With r2SCAN, we obtain for orthorhombic Pd6CoAl2 [Fmmm] (remark: doubtful: the cells may be in different spin or electronic states, so their differences needn't come from the stated change) a near-Fermi-level density of states (DOS, window half-width ≈ 0.2 eV) of 0.703 states/eV per atom, a degree of spin polarisation around EF of -58.74 % and a highest spin magnetic moment among all atomic sites of 2.105 μ_B.
With rev-vdW-DF2, we obtain for 1T-hafnium diselenide [P-3m1] (uniaxial ε_[1-100] = +4.5%, ε⊥ = 0) an electron effective mass m* of 0.44 mₑ.
Calculations on monoclinic Mg3Sn3Se2Te4 [C2/m] (uniaxially strained by +3% along [001]) with PBEsol yield an E_strain of 3.621 meV per atom and a uniaxial stress (tension positive) of 1.404 GPa.
Calculations on Ni4B [R-3m] with SevenNet-0 (machine-learned potential) yield a bulk elastic modulus of 169 GPa.
With r2SCAN, we obtain for trigonal ordered Mg0.5Cd0.5S [P3m1] ((10-10) plane strained biaxially by +2%) a calculated smallest valence-to-conduction band gap at the same k-point of 2.314 eV.
Calculations on orthorhombic Sr2Pt3Ag4 [Fmmm] with PBEsol yield a near-Fermi-level density of states (DOS, window half-width ≈ 0.2 eV) of 0.324 states/eV per atom.
Calculations on monoclinic MgGeIn2Sb2O8 [Cm] with r2SCAN yield a mean first-shell distance at the Sb site of 2.405 Å.
Calculations on tetragonal HfNi4S4 [I-42m] with AM05 yield a formation energy from the elements of -0.49 eV per atom.